transition-state theory on r²SCAN+rVV10 gives the reaction O-H* + HfCl4 → O-HfCl3* + HCl on amorphous SiO2 with a methylated surface, used as a model of SiOCH, having 2.8 Si-CH3 and 1.4 OH per square nanometer (at a gas pressure of 10 Pa, in a 1.45 nm² simulation cell) (remark: this method missed its lab check on sticking probabilities; one patch of a glass that a learned potential made; the slab may have a lower form) a log10 of the net rate per site in s⁻¹ at 150 °C, ignoring competing reactions of 3.4, a log10 of the net rate per site in s⁻¹ at 250 °C, ignoring competing reactions of 2.7, a log10 of the net rate per site in s⁻¹ at 350 °C, ignoring competing reactions of 2.3 and a log10 of the net rate per site in s⁻¹ at 450 °C, ignoring competing reactions of 1.9.